{"formula": "O vacancy near the interface of SiO2 on the polar faces of 4H-SiC", "case": "amorphous SiO2 on 4H-SiC(000-1) (C face), interface no. 2, 3.8 Å from the interface into the SiO2, site with 2 Si nearest neighbours", "xc": "HSE06 hybrid DFT", "remark": "one site in one model; a metastable level; this method missed its lab check", "thermodynamic transition level ε(+2/+1) relative to the 4H-SiC valence band maximum [eV]": 2.13, "+2/+1 ionization level below the CBM of 4H-SiC [eV]": 1.00, "Fermi level above the amorphous SiO2 VBM at which charge states +2 and +1 have equal formation energy [eV]": 4.34, "(+2/+1) charge transition level below the CBM of amorphous SiO2 [eV]": 3.13, "thermodynamic transition level ε(+1/0) relative to the 4H-SiC valence band maximum [eV]": 0.81, "+1/0 ionization level below the CBM of 4H-SiC [eV]": 2.33}